DFT results

Crystal  Space group  Theory  Remark  Heat of formation [eV per atom]
BiPd$_8$Mg$_6$As  P2/m, no. 10  PET-OMAD-S (machine-learned potential)  -  -0.6
CaInLaTe$_3$  Cmcm, no. 63  PBEsol  -  -1.0
SnZr$_3$  P6$_3$/mmc, no. 194  r2SCAN  -  -0.4
Sc$_2$YAs$_3$  I4/mmm, no. 139  PET-OMAD-S (machine-learned potential)  -  -1.4
Au$_4$HfScSi$_2$  Amm2, no. 38  r2SCAN  -  -0.5
Fe$_2$HfSr$_3$O$_9$  P4/mmm, no. 123  LDA  doubtful: it includes the strain energy of another functional's geometry  -2.9
GaAg$_2$Zr  Fm$\bar{3}$m, no. 225  MACE-MPA-0 (machine-learned potential)  -  -0.1
CaLa2Ag6  P6/mmm  r2SCAN  -  -0.3
SiSSe  Pmm2, no. 25  SOGGA  doubtful: it includes the strain energy of another functional's geometry  -0.5
Pd5Ga  Pmmn  r2SCAN  -  -0.3
Mn$_3$Mg$_3$Se$_2$Te$_4$  P3m1, no. 156  r2SCAN  doubtful: it includes the strain energy of another functional's geometry  -0.9
AlIn$_4$NSb$_4$  R3m, no. 160  rMS-RPBEl  doubtful: it includes the strain energy of another functional's geometry  0.2